formula, system, method, remark, Gibbs free energy of reaction at 25 °C [kJ mol⁻¹]
H2O2 + GeH2F(SiH3) → H2O + GeH2F(OSiH3) (in water), "1 M in pure H2O, no dissociation, no explicit solvent waters", ωB97M-V/C-PCM//B3LYP-D4, checked against only a few measurements, -444.1
solution reaction H2O2 + Al(NH2)2(NH3)(NHAl(NH2)2(NH3)) → Al(NH2)2(NH3)(OOH) + Al(NH2)3(NH3) (solvent: water), "1 M in pure H2O, no dissociation, no explicit solvent waters", ωB97M-V/C-PCM//B3LYP-D4, checked against only a few measurements, -46.5
HF + Si(OH)2(OSiH3)(CH2NH2) → SiF(OH)2(CH2NH2) + SiH3(OH) (in water), "1 M in pure H2O, no dissociation, no explicit solvent waters", PBE0-D3(BJ)/SMD//B3LYP-D4, checked against only a few measurements; the continuum hydrates HF too weakly, -29.4
Br2 + Al(OH)2(NH2)(H2O) → NH2Br + AlBr(OH)2(H2O) (in water), "1 M in pure H2O, no dissociation, no explicit solvent waters", PBE0-D3(BJ)/SMD//B3LYP-D4, checked against only a few measurements, 35.2